{"compound": "In₃Ga₂Al₂Sb₇", "space_group": "R3m", "method": "r²SCAN", "cell length a [Å]": 4.474, "c lattice constant [Å]": 76.76, "mass density [g/cm3]": 5.204, "average nearest-neighbor distance [Å]": 2.699}